First-principles data

r2SCAN+U predicts that LaFe3O6 in C2/m, #12 has a density-of-states mass of the electrons of 7.14 mₑ, an electrons' least distance to the next band, among the states near their edge of 0.06 eV, an electron mass in the lightest direction of 1.42 mₑ, an electrons' distance to the next band at their edge of 0.57 eV, a density-of-states mass of the holes of 6.99 mₑ and a holes' least distance to the next band, among the states near their edge of 0.00 eV.

r2SCAN+rVV10 predicts that Tl4V2O7 in R-3m, #166 has a density-of-states mass of the electrons of 3.93 mₑ, an electron mass in the lightest direction of 0.84 mₑ, an electron mass in the heaviest direction of 25.25 mₑ, an electrons' distance to the next band at their edge of 0.39 eV, a density-of-states mass of the holes of 0.60 mₑ and a hole mass in the lightest direction of 0.44 mₑ.

r²SCAN gives AlTe in P63/mmc, #194 a density-of-states mass of the electrons of 0.75 mₑ, an electron mass in the lightest direction of 0.42 mₑ, an electron mass in the heaviest direction of 0.52 mₑ, an electrons' distance to the next band at their edge of 0.54 eV, a density-of-states mass of the holes of 0.63 mₑ and a hole mass in the lightest direction of 0.16 mₑ.

r2SCAN+rVV10 gives Sr4SnS5 in I4/m, #87 a density-of-states mass of the electrons of 4.49 mₑ, an electron mass in the lightest direction of 0.09 mₑ, an electron mass in the heaviest direction of 26.41 mₑ, an electrons' distance to the next band at their edge of 0.88 eV, a density-of-states mass of the holes of 3.46 mₑ and a hole mass in the lightest direction of 0.13 mₑ.

r2SCAN+rVV10 predicts that Cs3Mn2GeCl9 in R3m, #160 has a density-of-states mass of the electrons of 5.30 mₑ, an electron mass in the lightest direction of 4.92 mₑ, an electrons' distance to the next band at their edge of 0.16 eV, a density-of-states mass of the holes of 7.82 mₑ, a hole mass in the lightest direction of 6.16 mₑ and a holes' distance to the next band at their edge of 0.23 eV.

r²SCAN gives CaZn2O3 in Pmn21, #31 a density-of-states mass of the electrons of 0.318 mₑ, an electron mass in the lightest direction of 0.30 mₑ, an electron mass in the heaviest direction of 0.346 mₑ, an electrons' distance to the next band at their edge of 2.44 eV, a density-of-states mass of the holes of 3.012 mₑ and a hole mass in the lightest direction of 1.748 mₑ.

r2SCAN+rVV10 predicts that YSc2Se3Cl3 in P-1, #2 has a density-of-states mass of the electrons of 3.46 mₑ, an electron mass in the lightest direction of 1.45 mₑ, an electron mass in the heaviest direction of 2.69 mₑ, an electrons' distance to the next band at their edge of 0.03 eV, a density-of-states mass of the holes of 1.49 mₑ and a hole mass in the lightest direction of 0.32 mₑ.

r²SCAN gives HgCdV4O12 in P-1 a density-of-states mass of the electrons of 7.03 mₑ, an electron mass in the lightest direction of 3.17 mₑ, an electron mass in the heaviest direction of 8.87 mₑ, an electrons' distance to the next band at their edge of 0.22 eV, a density-of-states mass of the holes of 1.66 mₑ and a hole mass in the lightest direction of 0.81 mₑ.

r2SCAN+rVV10 gives KBa2SbO in P4/mmm, #123 a density-of-states mass of the electrons of 0.25 mₑ, an electron mass in the lightest direction of 0.10 mₑ, an electron mass in the heaviest direction of 0.46 mₑ, an electrons' distance to the next band at their edge of 0.80 eV, a density-of-states mass of the holes of 0.81 mₑ and a hole mass in the lightest direction of 0.28 mₑ.

r²SCAN gives TlInBr2 in Pmma, #51 a density-of-states mass of the electrons of 0.44 mₑ, an electron mass in the lightest direction of 0.20 mₑ, an electron mass in the heaviest direction of 0.36 mₑ, an electrons' distance to the next band at their edge of 0.98 eV, a density-of-states mass of the holes of 0.52 mₑ and a hole mass in the lightest direction of 0.19 mₑ.

r²SCAN gives rock-salt AgCl in Fm-3m a density-of-states mass of the electrons of 0.29 mₑ, an electron mass in the lightest direction of 0.29 mₑ, an electron mass in the heaviest direction of 0.29 mₑ, a density-of-states mass of the holes of 6.62 mₑ, a hole mass in the lightest direction of 0.85 mₑ and a hole mass in the heaviest direction of 0.85 mₑ. In experiments on it, the electron mass is 0.43 m_e (polaron).

r²SCAN predicts that Sr3PbO4 in Fmm2, #42 has a density-of-states mass of the electrons of 1.41 mₑ, an electron mass in the lightest direction of 0.804 mₑ, an electron mass in the heaviest direction of 1.593 mₑ, an electrons' distance to the next band at their edge of 0.22 eV, a density-of-states mass of the holes of 0.913 mₑ and a hole mass in the lightest direction of 0.322 mₑ.